Calculated properties

Formula	Space group	System	Theory	Remark	Result
clean (110) surface of molybdenum	-	N atom (bonded to 2 C and Hf; one of 2 alike) of intact adsorbed HfCp(NMe2)3, adsorbate coverage of 0.89 per nm²	r2SCAN ΔSCF on r2SCAN+rVV10 geometries	its lab check passed, but had no case like this; partly dissociated, with a bond stretched by over 18%	BE(N 1s) relative to the Fermi edge with single-line experimental calibration 397.90 eV
diamond (C)	-	Pd substitutional, charge -1, spin 3/2, about Td symmetry, nucleus: C with 4 C at 1.54 to 1.56 Å, 2.96 Å from the atom with the most spin, mean of 12 alike	DD-PBE0 on HSE06 geometries	-	isotropic HFCC for ¹³C 4.21 MHz; anisotropic ¹³C HFC A$_{aniso}$ (A∥ = A$_{iso}$ + 2A_aniso) -0.39 MHz; spin density integrated over the atom's Voronoi cell 0.017 electrons
Al$_3$Hf	I4/mmm	free-standing [100] nanowire (d = 0.47 nm), D0₂₂ structure, 4 atoms per repeat, Al$_3$Hf	PBEsol on rescaled r2SCAN geometries	not checked against measurements	energy per atom relative to the bulk crystal at 0 K 1.932 eV atom⁻¹; energy relative to bulk, normalised to the nominal surface area (T = 0 K) 2.14 J m⁻²
amorphous In-Ga-Zn oxide (In:Ga:Zn = 2:1:3)	-	O atom (neighbours Ga at 1.83 Å (which has 4 O), Zn at 1.91 Å (4 O), In at 2.08 Å (5 O)), defect-free, quenched sample 3, 1 eV broadening, energy scale calibrated to ZnO's measured peak	r2SCAN with half a core hole	such values missed their lab check; a learned potential made the glass	O K-edge absorption onset at a cross section of 0.25 Mb 531.96 eV; centroid energy of the O K-edge absorption spectrum between 528 and 548 eV 538.85 eV; energy of the 1st of 4 peaks in the oxygen K-edge X-ray absorption spectrum 535.4 eV; energy of the 2nd of 4 maxima in the oxygen K-edge X-ray absorption spectrum 538.4 eV; O K-edge absorption peak energy (3rd of 4 peaks) 542.2 eV; O K-edge XANES peak energy (peak 4 of 4) 544.2 eV
(111)-oriented β-PbF$_2$ surface	-	reaction Pb* + F* + SiH4(g) → PbH* + SiH3F(g) at a top Pb atom (originally bonded to 7 F), 1.35 nm² surface cell	ωB97M-V//r2SCAN+rVV10	not checked against measurements; may include a rearrangement of the surface	reaction energy of the ligand uptake step 0.57 eV
H-containing amorphous SiOCN (11 at.% H, simulated as Si$_{40}$O$_{40}$N$_{18}$C$_{10}$H$_{14}$)	-	reaction Si-C + HBr → Si-Br + H-C of one molecule with one Si-C bond, for the bond that gave the lowest TS in the search	PBE0-D3(BJ) on r2SCAN+rVV10 geometries	barely checked against measurements; the glass is a bond-switching model; probably about 0.2 eV too low, to judge by coupled cluster on molecules	transition-state energy above the molecule's lowest state beside the bond 1.13 eV
amorphous GaZnO_x (Ga/Zn = 2/1)	-	Zn atom (bonded to 4 O; 3.98 Å from the defect) at an O vacancy holding two H (charge 0; as two H on metals; the missing O was bonded to 2 Ga and 1 Zn; nearest metals Ga at 1.7 Å, Zn at 1.8 Å, Ga at 2.1 Å, Ga at 3.0 Å and Ga at 3.3 Å)	HSE06 on r2SCAN geometries	such values missed their lab check; a learned potential made the glass	⁶⁷Zn quadrupolar coupling constant C_Q 31.5 MHz
MgO	-	Ag dopant on a Mg site, charge 0, spin 1/2, about D4h symmetry, nucleus: Mg with 6 O at 2.08 to 2.10 Å, 4.22 Å from the atom with the most spin, mean of 2 alike	r2SCAN on HSE06 geometries	the isotropic part lacks core polarization	isotropic hyperfine constant a(²⁵Mg) -2.61 MHz; anisotropic ²⁵Mg hyperfine coupling constant b (A∥ = a + 2b) -0.52 MHz
AlInP$_2$	P$\bar{4}$m2	Ta dopant on an In site	HSE06	-	emission FWHM at 300 K for hole capture in charge state 0 0.22 eV
the reaction AlCl3F* → AlCl3* + F* on Al-terminated Al3Ta(110) precovered with 8.6 F per nm²	-	1.4 nm² cell	optB88-vdW//rev-vdW-DF2	the same calculation in rev-vdW-DF2 missed its lab check on clean surfaces' barriers; the surface itself rearranges; only an estimate, as no saddle converged; it binds differently on the clean surface	ΔE$_a$,app (covered − clean), with gas-phase reference states 1.78 eV
CoSi$_2$	Fm$\bar{3}$m	decohesion at a (111) layer of aluminum atoms substituting for cobalt, CaF2-type structure, Al areal density 2.05 nm⁻² or 1 per 4 in-plane primitive cells, neutral supercell, cut between layers spaced 1.53 Å, Si outermost on both faces	PBEsol on rescaled r2SCAN geometries	not checked against measurements	change in rigid work of separation per Al atom relative to the pure crystal -0.66 eV; ideal cleavage strength (rigid separation, estimated at the opening where the r2SCAN stress peaks) 28.5 GPa; relative shift of the maximum traction from the pure-crystal value, estimated at the opening of maximum traction in r2SCAN -2.3 %
C-type O$_3$Y$_2$	-	F–Hf complex (F$_{\mathrm{O}}$–Hf$_{\mathrm{Y}}$), charge -2, spin 1, on the Y site with 6 O at a mean 2.28 Å, about C1 symmetry, nucleus: Y with 6 O at 2.28 to 2.35 Å, 3.75 Å from the atom with the most spin	r2SCAN on HSE06 geometries	hardly checked against measurements for such a metal; the orbital term is left out, and may be large; the isotropic part lacks core polarization	isotropic part of the ⁸⁹Y hyperfine tensor -19.1 MHz; ⁸⁹Y dipolar hyperfine coupling constant T (A∥ = A$_{iso}$ + 2T) -1.04 MHz
gaseous LaH(NEtMe)2	-	name: bis(ethylmethylamido)hydridolanthanum	PBE0-D3(BJ)//ωB97X-D3(BJ)	not checked against measurements	VIE 7.05 eV; adiabatic ionisation energy 6.60 eV; VEA 0.36 eV; EA_ad 0.46 eV; first VDE of the corresponding monoanion 0.63 eV
dissociation of adsorbed Rh(acac)(CO)$_2$ into adsorbed Rh(acac)(CO) and CO on Rh(111) holding 15.9 Zn adatoms per nm²	-	1.57 nm² cell, acac: acetylacetonate	RPBE//rev-vdW-DF2	the reactant is unbound in this method, so this means little	transition-state energy relative to the adsorbed reactant 0.93 eV
GaN	-	Li–Mn complex (Li$_{\mathrm{Ga}}$–Mn$_{\mathrm{Ga}}$), charge +1, spin 1/2, about Cs symmetry, nucleus: N with 3 Ga at 1.94 Å, 5.13 Å from the atom with the most spin	HSE06	the ground state is unsure; may not be the lowest state of this charge; may be spin-contaminated	p-projected spin magnetization within the atom's PAW sphere -0.518 electrons
In-Ga-Zn oxide (amorphous, 3:2:1 metal atomic ratio)	-	In atom (bonded to 6 O; 3.94 Å from the defect) at an O vacancy holding one H (charge -1; as H on metal; the missing O was bonded to 2 In and 1 Ga; nearest metals Ga at 1.7 Å, In at 1.8 Å, In at 2.2 Å, Ga at 3.1 Å and Ga at 3.4 Å)	r2SCAN	such values missed their lab check, which had only other elements; a learned potential made the glass; it may ionize in a larger cell; metals trap two of the electrons, and in HSE06 such forms are almost never as stable as charge +1	¹¹⁵In C_Q 144 MHz; electric field gradient asymmetry parameter 0.80